Simulation summary

AlO(OH) (No. 31) was studied in r²SCAN, where its conduction-band effective mass equals 0.40 m_0.

Within r²SCAN, BaAgAuS2 (No. 67) is found to have a conduction-band effective mass of 0.53 m_0.

Nb3O2Cl5 (No. 58) was studied in r²SCAN, where its conduction-band effective mass equals 3.20 m_0.

spinel CaY2S4 was studied in r²SCAN+rVV10, where its conduction-band effective mass equals 0.56 m_0.

Na2Tl3Br5 (No. 12) was studied in r²SCAN+rVV10, where its conduction-band effective mass equals 0.46 m_0.

Within r²SCAN+U, NiSe2O5 (C2/c) is found to have a conduction-band effective mass of 6.10 m_0.

Within r²SCAN+U, Ca3CoRhO6 (P-1) is found to have a conduction-band effective mass of 21.00 m_0.

Sr3As2 (I-42d) was studied in r²SCAN+rVV10, where its conduction-band effective mass equals 0.23 m_0.

CsBeAs (C2/m) was studied in r²SCAN+rVV10, where its conduction-band effective mass equals 0.78 m_0.

BaScTe3 (No. 12) was studied in r²SCAN+rVV10, where its conduction-band effective mass equals 0.67 m_0.

BaVF6 (No. 12) was studied in r²SCAN+U, where its conduction-band effective mass equals 11.00 m_0.

KMnO2 (No. 11) was studied in r²SCAN+U, where its conduction-band effective mass equals 2.00 m_0.